First-principles data

With r²SCAN, we obtain for an O atom (bonded to 2 In, 1 Ga and 1 Zn; 3.09 Å from the defect) at an O vacancy holding one H (charge -1; as H on metal; the missing O was bonded to 2 In and 1 Zn; nearest metals Zn at 1.7 Å, In at 1.7 Å, In at 2.3 Å, Zn at 3.2 Å and In at 3.3 Å) in low-density non-crystalline InGaZnO4 (mass density 5.53 g/cm³) (remark: such values missed their lab check; a learned potential made the glass; metals trap two of the electrons, and in HSE06 such forms are almost never as stable as charge +1) a ¹⁷O quadrupole coupling constant (C_Q) of -3.36 MHz and an EFG asymmetry parameter η of 0.52.